Computed values

With PBEsol, we obtain for triclinic Ag2AlGaSe6Zn2 (P1) a mean atomic volume of 23.6 Å3/atom.